Ca2Cu4GaSn3 (space group P-4m2)
functional: r²SCAN
Ga quadrupolar coupling constant CQ (absolute value): 17.9 MHz
highest zero-field quadrupole resonance frequency of the Ga nuclei: 8.95 MHz

NbCu2 (space group P6/mmm)
functional: r²SCAN
Cu quadrupolar coupling constant CQ (absolute value): 12.7 MHz
highest zero-field quadrupole resonance frequency of the Cu nuclei: 6.35 MHz

Ca6ZnIn (space group I4/mmm)
functional: r²SCAN
In quadrupolar coupling constant CQ (absolute value): 49.2 MHz
highest zero-field quadrupole resonance frequency of the In nuclei: 8.20 MHz

Ba2InNbO6 (space group P4/mmm)
functional: r²SCAN
In quadrupolar coupling constant CQ (absolute value): 352 MHz
highest zero-field quadrupole resonance frequency of the In nuclei: 58.6 MHz
zz component of the Nb electric-field-gradient tensor in its principal axis system: -19.3 ×10²¹ V/m²
EFG asymmetry parameter η at the Nb site: 0.00
Nb quadrupolar coupling constant CQ (absolute value): 149 MHz
highest zero-field quadrupole resonance frequency of the Nb nuclei: 24.8 MHz

BaTaNbS₆ (space group P3)
functional: r2SCAN+rVV10
Ta quadrupolar coupling constant CQ (absolute value): 1195 MHz
highest zero-field quadrupole resonance frequency of the Ta nuclei: 256 MHz
zz component of the Nb electric-field-gradient tensor in its principal axis system: -4.90 ×10²¹ V/m²
EFG asymmetry parameter η at the Nb site: 0.00
Nb quadrupolar coupling constant CQ (absolute value): 37.9 MHz
highest zero-field quadrupole resonance frequency of the Nb nuclei: 6.32 MHz

Cs₂Tl₃InI₆ (space group C2/m)
functional: r2SCAN+rVV10
In quadrupolar coupling constant CQ (absolute value): 32.1 MHz
highest zero-field quadrupole resonance frequency of the In nuclei: 5.33 MHz

CuAlCl4 (space group Pna21)
functional: r2SCAN+rVV10
Al quadrupolar coupling constant CQ (absolute value): 0.531 MHz
highest zero-field quadrupole resonance frequency of the Al nuclei: 0.141 MHz

Rb₂ThCl₆ (space group P2₁/c)
functional: r2SCAN+rVV10
Th quadrupolar coupling constant CQ (absolute value): 442 MHz
highest zero-field quadrupole resonance frequency of the Th nuclei: 122 MHz

CaLa₂Ir₂ (space group P4/mbm)
functional: r²SCAN
La quadrupolar coupling constant CQ (absolute value): 35.5 MHz
highest zero-field quadrupole resonance frequency of the La nuclei: 7.21 MHz

La3Mg2Pd3In (space group Amm2)
functional: r²SCAN
In quadrupolar coupling constant CQ (absolute value): 44.7 MHz
highest zero-field quadrupole resonance frequency of the In nuclei: 7.45 MHz

GdBiF6 (space group Amm2)
functional: r²SCAN
Bi quadrupolar coupling constant CQ (absolute value): 12.7 MHz
highest zero-field quadrupole resonance frequency of the Bi nuclei: 2.07 MHz

indium niobate (InNbO₄) (space group C2/m)
functional: r²SCAN
Nb quadrupolar coupling constant CQ (absolute value): 17.1 MHz
highest zero-field quadrupole resonance frequency of the Nb nuclei: 2.76 MHz

InAlMoO₆ (space group P4₂nm)
functional: r²SCAN
Al quadrupolar coupling constant CQ (absolute value): 1.63 MHz
highest zero-field quadrupole resonance frequency of the Al nuclei: 0.436 MHz
zz component of the Mo electric-field-gradient tensor in its principal axis system: -1.68 ×10²¹ V/m²
EFG asymmetry parameter η at the Mo site: 0.06
Mo quadrupolar coupling constant CQ (absolute value): 0.893 MHz
highest zero-field quadrupole resonance frequency of the Mo nuclei: 0.268 MHz

ScHfZrIn (space group P4/nmm)
functional: r²SCAN
Hf quadrupolar coupling constant CQ (absolute value): 141 MHz
highest zero-field quadrupole resonance frequency of the Hf nuclei: 29.6 MHz
zz component of the Zr electric-field-gradient tensor in its principal axis system: -4.79 ×10²¹ V/m²
EFG asymmetry parameter η at the Zr site: 0.05
Zr quadrupolar coupling constant CQ (absolute value): 20.4 MHz
highest zero-field quadrupole resonance frequency of the Zr nuclei: 6.11 MHz

Zn(VO)2(PO4)2 (space group Fdd2)
functional: r2SCAN+U
V quadrupolar coupling constant CQ (absolute value): 6.60 MHz
highest zero-field quadrupole resonance frequency of the V nuclei: 1.37 MHz
zz component of the P electric-field-gradient tensor in its principal axis system: 1.33 ×10²¹ V/m²
EFG asymmetry parameter η at the P site: 0.42

Sr₂Rh₂ZnGa (space group Ibam)
functional: r²SCAN
Ga quadrupolar coupling constant CQ (absolute value): 2.86 MHz
highest zero-field quadrupole resonance frequency of the Ga nuclei: 1.45 MHz

ScMgPd₂Al₄ (space group Amm2)
functional: r²SCAN
Mg quadrupolar coupling constant CQ (absolute value): 6.59 MHz
highest zero-field quadrupole resonance frequency of the Mg nuclei: 1.78 MHz

CaRh₂B₂N (space group I4/mmm)
functional: r²SCAN
N quadrupolar coupling constant CQ (absolute value): 0.043 MHz
highest zero-field quadrupole resonance frequency of the N nuclei: 0.032 MHz

Zr₃Ni₂PdZn₃ (space group P-62m)
functional: r²SCAN
Ni quadrupolar coupling constant CQ (absolute value): 25.6 MHz
highest zero-field quadrupole resonance frequency of the Ni nuclei: 12.8 MHz
zz component of the Pd electric-field-gradient tensor in its principal axis system: 2.23 ×10²¹ V/m²
EFG asymmetry parameter η at the Pd site: 0.00
Pd quadrupolar coupling constant CQ (absolute value): 35.5 MHz
highest zero-field quadrupole resonance frequency of the Pd nuclei: 10.7 MHz

CrNi₅As (space group P4/mmm)
functional: r²SCAN
As quadrupolar coupling constant CQ (absolute value): 27.0 MHz
highest zero-field quadrupole resonance frequency of the As nuclei: 13.5 MHz

Sc₂Hf₂Co₃ (space group R-3m)
functional: r²SCAN
Hf quadrupolar coupling constant CQ (absolute value): 1245 MHz
highest zero-field quadrupole resonance frequency of the Hf nuclei: 267 MHz

magnesium sulfite (MgSO₃) (space group R-3)
functional: r²SCAN
S quadrupolar coupling constant CQ (absolute value): 37.5 MHz
highest zero-field quadrupole resonance frequency of the S nuclei: 18.8 MHz

Cs2BaPbBr6 (space group P21/c)
functional: r2SCAN+rVV10
Ba quadrupolar coupling constant CQ (absolute value): 11.7 MHz
highest zero-field quadrupole resonance frequency of the Ba nuclei: 6.22 MHz
zz component of the Pb electric-field-gradient tensor in its principal axis system: 2.75 ×10²¹ V/m²
EFG asymmetry parameter η at the Pb site: 0.57

ScOCl (space group Pmmn)
functional: r2SCAN+rVV10
O quadrupolar coupling constant CQ (absolute value): 0.139 MHz
highest zero-field quadrupole resonance frequency of the O nuclei: 0.038 MHz
zz component of the Cl electric-field-gradient tensor in its principal axis system: -3.00 ×10²¹ V/m²
EFG asymmetry parameter η at the Cl site: 0.60
Cl quadrupolar coupling constant CQ (absolute value): 5.93 MHz
highest zero-field quadrupole resonance frequency of the Cl nuclei: 3.14 MHz

RbK₃O₂ (space group P-4m2)
functional: r²SCAN
O quadrupolar coupling constant CQ (absolute value): 0.461 MHz
highest zero-field quadrupole resonance frequency of the O nuclei: 0.122 MHz

KSrCdBr₅ (space group C2/c)
functional: r2SCAN+rVV10
Sr quadrupolar coupling constant CQ (absolute value): 37.1 MHz
highest zero-field quadrupole resonance frequency of the Sr nuclei: 6.16 MHz
zz component of the Cd electric-field-gradient tensor in its principal axis system: 2.96 ×10²¹ V/m²
EFG asymmetry parameter η at the Cd site: 0.96

Ti₅B₂As (space group I4/mcm)
functional: r²SCAN
As quadrupolar coupling constant CQ (absolute value): 44.9 MHz
highest zero-field quadrupole resonance frequency of the As nuclei: 22.5 MHz

Cs2KNiF6 (space group I4/mmm)
functional: r2SCAN+U
K quadrupolar coupling constant CQ (absolute value): 1.71 MHz
highest zero-field quadrupole resonance frequency of the K nuclei: 0.853 MHz
zz component of the Ni electric-field-gradient tensor in its principal axis system: 15.6 ×10²¹ V/m²
EFG asymmetry parameter η at the Ni site: 0.00
Ni quadrupolar coupling constant CQ (absolute value): 61.0 MHz
highest zero-field quadrupole resonance frequency of the Ni nuclei: 30.5 MHz

Ba₄BiS₂ (space group Cmcm)
functional: r2SCAN+rVV10
S quadrupolar coupling constant CQ (absolute value): 1.55 MHz
highest zero-field quadrupole resonance frequency of the S nuclei: 0.823 MHz

KLiTe (space group P4/nmm)
functional: r2SCAN+rVV10
Li quadrupolar coupling constant CQ (absolute value): 0.036 MHz
highest zero-field quadrupole resonance frequency of the Li nuclei: 0.018 MHz
zz component of the Te electric-field-gradient tensor in its principal axis system: 1.90 ×10²¹ V/m²
EFG asymmetry parameter η at the Te site: 0.00

barite-type cesium perchlorate
functional: r²SCAN
Cl quadrupolar coupling constant CQ (absolute value): 0.577 MHz
highest zero-field quadrupole resonance frequency of the Cl nuclei: 0.315 MHz

CaLa₂Zn₉ (space group R-3m)
functional: r²SCAN
La quadrupolar coupling constant CQ (absolute value): 36.3 MHz
highest zero-field quadrupole resonance frequency of the La nuclei: 7.77 MHz